{"formula": "LiNdTi2O6", "sg": "Pmc21", "xc": "r2SCAN", "elastic stiffness C44 [GPa]": 47.9, "elastic stiffness C55 [GPa]": 88.7, "elastic stiffness C66 [GPa]": 88.9}
{"formula": "ordered Cd₀.₂Zn₀.₈Te₀.₈Se₀.₂", "sg": "Imm2, No. 44", "xc": "r2SCAN+rVV10 and r2SCAN", "elastic stiffness C44 [GPa]": 31.3, "elastic stiffness C55 [GPa]": 30.8, "elastic stiffness C66 [GPa]": 14.1}
{"formula": "In₃AsP₂", "sg": "Cc, No. 9", "xc": "r2SCAN+rVV10 and r2SCAN", "elastic stiffness C46 [GPa]": -10.7}
{"formula": "GaMoO₄", "sg": "I4₁md, No. 109", "xc": "r2SCAN+U and HSE06", "elastic stiffness C11 [GPa]": 410, "elastic stiffness C12 [GPa]": 81.8, "elastic stiffness C13 [GPa]": 162, "elastic stiffness C33 [GPa]": 362, "elastic stiffness C44 [GPa]": 118, "elastic stiffness C66 [GPa]": 59.1}
{"formula": "SrAl₂Sb₂O₇", "sg": "R32, No. 155", "xc": "r2SCAN", "elastic stiffness C11 [GPa]": 130, "elastic stiffness C12 [GPa]": 63.4, "elastic stiffness C13 [GPa]": 27.9, "elastic stiffness C33 [GPa]": 101, "elastic stiffness C44 [GPa]": 17.4, "elastic stiffness C14 [GPa]": 2.5}
{"formula": "K₄BaSi₃O₉", "sg": "Ama2, No. 40", "xc": "r2SCAN", "elastic stiffness C11 [GPa]": 120, "elastic stiffness C12 [GPa]": 41.7, "elastic stiffness C13 [GPa]": 35.5, "elastic stiffness C22 [GPa]": 106, "elastic stiffness C23 [GPa]": 33.7, "elastic stiffness C33 [GPa]": 97.7}
{"formula": "Bi2ScInO6", "sg": "R3", "xc": "r2SCAN", "elastic stiffness C15 [GPa]": 3.3}
{"formula": "SrBiO₃", "sg": "R3, No. 146", "xc": "r2SCAN", "elastic stiffness C15 [GPa]": 4.5}